| Formula | Functional | Remark | Mo–F distance in the transition state, breaking bond [Å] | Transition-state imaginary-mode wavenumber with immobile slab atoms, sign dropped [1/cm] | net atomic Bader charges summed over the adsorbate in the transition state [e] | Zero-point energy correction to the forward activation energy [eV] |
|---|---|---|---|---|---|---|
| MoF6* → MoF5* + F* on Mo(110) | rev-vdW-DF2 | the saddle is mainly another motion than the bond's breaking | 3.35 | 28 | -1.51 | -0.02 |